Calculated properties

Q: What does Buckingham (force field) give for brookite TiO2?
A: The energy relative to the anatase structure is -41.81 meV/atom.